First-principles data

Crystal & Symmetry & Functional & Remark & Result \\
\hline
InScTl$_{2}$S$_{4}$ & P$\bar{3}$m1 & r2SCAN+rVV10 & - & compression modulus 58 GPa \\
PtPo$_{7}$O$_{16}$ & C2 & r²SCAN & - & magnetization M 0.00 μ_B/atom \\
Mo$_{7}$La$_{7}$O$_{30}$ & R$\bar{3}$ & r2SCAN+U & the magnetic order is undecided & magnetization M 0.07 μ_B/atom \\
Al$_{9}$Co$_{3}$Y$_{2}$ & C2/c & r²SCAN & - & crystallographic density D$_{x}$ 4.56 g/cm^3; signed distance to the hull of all other phases (positive above) -3 meV/atom; E$_{coh}$ per atom 4.44 eV per atom; Fermi-level density of states 0.41 per eV per atom \\